DFT results

Calculations on monoclinic C4H8CuN2O6 in P21/c with hybrid DFT (HSE06) yield a magnitude of the largest Cu magnetic moment within atomic spheres of 0.78 Bohr magnetons. With hybrid DFT (HSE06), we obtain for LiCdCoF6 in C2/c a magnitude of the largest Co magnetic moment within atomic spheres of 3.21 Bohr magnetons and a magnitude of the largest F magnetic moment within atomic spheres of 0.11 Bohr magnetons. Calculations on rhombohedral AgFe3H6O14S2 in R-3m with hybrid DFT (HSE06) yield a magnitude of the largest Fe magnetic moment within atomic spheres of 4.09 Bohr magnetons. With hybrid DFT (HSE06), we obtain for triclinic Cl6Fe in P-1 a magnitude of the largest Fe magnetic moment within atomic spheres of 4.07 Bohr magnetons and a magnitude of the largest Cl magnetic moment within atomic spheres of 0.15 Bohr magnetons. Calculations on triclinic NiRe2O8·4H2O in P-1 with hybrid DFT (HSE06) yield a magnitude of the largest Ni magnetic moment within atomic spheres of 1.74 Bohr magnetons. With hybrid DFT (HSE06), we obtain for tetragonal BaCo2GdO5 in P4/mmm a magnitude of the largest Gd magnetic moment within atomic spheres of 6.91 Bohr magnetons and a magnitude of the largest Co magnetic moment within atomic spheres of 2.24 Bohr magnetons. With hybrid DFT (HSE06), we obtain for triclinic CuF2O6S2 in P-1 a magnitude of the largest Cu magnetic moment within atomic spheres of 0.82 Bohr magnetons. Calculations on tetragonal O4RhSr2 in I41/acd with hybrid DFT (HSE06) yield a magnitude of the largest Rh magnetic moment within atomic spheres of 0.56 Bohr magnetons and a magnitude of the largest O magnetic moment within atomic spheres of 0.11 Bohr magnetons. With hybrid DFT (HSE06), we obtain for CoRuAlGe in F-43m a magnitude of the largest Co magnetic moment within atomic spheres of 1.27 Bohr magnetons and a magnitude of the largest Ru magnetic moment within atomic spheres of 0.16 Bohr magnetons. Calculations on tetragonal CdF8LiW in I-4 with hybrid DFT (HSE06) yield a magnitude of the largest W magnetic moment within atomic spheres of 0.50 Bohr magnetons. Calculations on Ti4SnTe8 in F-43m with hybrid DFT (HSE06) yield a magnitude of the largest Ti magnetic moment within atomic spheres of 0.92 Bohr magnetons. Calculations on monoclinic C8H10Cu2F4N4O2 in P21/c with hybrid DFT (HSE06) yield a magnitude of the largest Cu magnetic moment within atomic spheres of 0.79 Bohr magnetons.